AmCdBi2 in I4/mmm
functional: r2SCAN+rVV10
sizes of spin moments (with spin-orbit coupling, Am): 6.46 μB

Fe8PtTa3 in R3m
functional: r²SCAN
sizes of spin moments (with spin-orbit coupling, Pt): 0.22 μB
net spin moment (with spin-orbit coupling): 16.54 μB per formula unit

Mn2TaO5 in Cmcm
functional: r2SCAN+U
sizes of spin moments (with spin-orbit coupling, Mn): 3.78 μB
net spin moment (with spin-orbit coupling): 9.00 μB per formula unit

Ca3MgIr3 in Cmcm
functional: r²SCAN
sizes of spin moments (with spin-orbit coupling, Ir): 0.14 μB

Ni2Pt6Ta in C2/m
functional: r²SCAN
sizes of spin moments (with spin-orbit coupling, Ni): 0.00 μB

RuIrF6 in R-3
functional: r²SCAN
sizes of spin moments (with spin-orbit coupling, Ru): 0.61 μB
net spin moment (with spin-orbit coupling): 0.98 μB per formula unit

BaF6Os in R-3
functional: r²SCAN
sizes of spin moments (with spin-orbit coupling, Os): 0.94 μB
net spin moment (with spin-orbit coupling): 1.87 μB per formula unit

O6Sr2VW in C2/m
functional: r2SCAN+U
sizes of spin moments (with spin-orbit coupling, V): 1.49 μB
sizes of spin moments (with spin-orbit coupling, W): 0.38 μB

Cu2F8Ta in P-3m1
functional: r2SCAN+U
sizes of spin moments (with spin-orbit coupling, Cu): 0.41 μB
net spin moment (with spin-orbit coupling): 0.99 μB per formula unit

Hf4Ir3V in I4/mmm
functional: r²SCAN
sizes of spin moments (with spin-orbit coupling, V): 1.24 μB
net spin moment (with spin-orbit coupling): 0.79 μB per formula unit

BiMn2O8Pt in Cmmm
functional: r2SCAN+U
sizes of spin moments (with spin-orbit coupling, Mn): 3.07 μB
net spin moment (with spin-orbit coupling): 7.00 μB per formula unit

Co3La2Sn in R-3m
functional: r²SCAN
sizes of spin moments (with spin-orbit coupling, La): 0.25 μB
sizes of spin moments (with spin-orbit coupling, Co): 1.76 μB
net spin moment (with spin-orbit coupling): 3.74 μB per formula unit

Cm2TeI2 in R-3m
functional: r2SCAN+rVV10
sizes of spin moments (with spin-orbit coupling, Cm): 6.70 μB

Br6CdRbSn in P-31c
functional: r2SCAN+rVV10
sizes of spin moments (with spin-orbit coupling, Sn): 0.24 μB

Br6InLiNp in P-31c
functional: r2SCAN+rVV10
sizes of spin moments (with spin-orbit coupling, Np): 2.86 μB

CeThPu2P4 in P2/m
functional: r²SCAN
sizes of spin moments (with spin-orbit coupling, Ce): 0.80 μB
sizes of spin moments (with spin-orbit coupling, Pu): 4.55 μB

CoFe2Pt9 in P4/mmm
functional: r²SCAN
sizes of spin moments (with spin-orbit coupling, Fe): 3.57 μB
sizes of spin moments (with spin-orbit coupling, Co): 2.35 μB

UIr3 in Pm-3m
functional: r²SCAN
sizes of spin moments (with spin-orbit coupling, U): 0.42 μB
net spin moment (with spin-orbit coupling): 0.27 μB per formula unit

Al4AuGdGe2 in R-3m
functional: r²SCAN
sizes of spin moments (with spin-orbit coupling, Gd): 7.06 μB
net spin moment (with spin-orbit coupling): 7.17 μB per formula unit

Na3CrPu2Te6 in C2/m
functional: r2SCAN+rVV10
sizes of spin moments (with spin-orbit coupling, Cr): 3.37 μB
sizes of spin moments (with spin-orbit coupling, Pu): 4.76 μB
net spin moment (with spin-orbit coupling): 12.74 μB per formula unit

CePt2Sn2 in P4/nmm
functional: r²SCAN
sizes of spin moments (with spin-orbit coupling, Ce): 1.02 μB
net spin moment (with spin-orbit coupling): 1.05 μB per formula unit

Fe5Ir4Ni in P4/mmm
functional: r²SCAN
sizes of spin moments (with spin-orbit coupling, Fe): 3.25 μB

CoF6KSb in P3
functional: r2SCAN+U
sizes of spin moments (with spin-orbit coupling, Co): 2.61 μB
net spin moment (with spin-orbit coupling): 3.00 μB per formula unit

Bi2Pd9V in P4/mmm
functional: r²SCAN
sizes of spin moments (with spin-orbit coupling, V): 1.89 μB

NpO8PoV2 in Imm2
functional: r²SCAN
sizes of spin moments (with spin-orbit coupling, Np): 2.86 μB
net spin moment (with spin-orbit coupling): 4.68 μB per formula unit

Ba2MnO6U in Fm-3m
functional: r2SCAN+U
sizes of spin moments (with spin-orbit coupling, Mn): 4.16 μB
sizes of spin moments (with spin-orbit coupling, U): 0.20 μB
net spin moment (with spin-orbit coupling): 4.98 μB per formula unit

Li4O6ReZn in C2
functional: r²SCAN
sizes of spin moments (with spin-orbit coupling, Re): 0.41 μB

CsCmS4 in P4/nbm
functional: r2SCAN+rVV10
sizes of spin moments (with spin-orbit coupling, Cm): 6.56 μB

Ba2NbNpO6 in C2/m
functional: r2SCAN+U
sizes of spin moments (with spin-orbit coupling, Np): 3.14 μB

O12PaRb2U3 in R-3m
functional: r²SCAN
sizes of spin moments (with spin-orbit coupling, U): 0.24 μB
net spin moment (with spin-orbit coupling): 0.84 μB per formula unit

Br2I4PaRb2 in C2/m
functional: r2SCAN+rVV10
sizes of spin moments (with spin-orbit coupling, Pa): 0.90 μB

Se3TeV2 in Pm
functional: r2SCAN+rVV10
sizes of spin moments (with spin-orbit coupling, V): 1.36 μB
net spin moment (with spin-orbit coupling): 2.52 μB per formula unit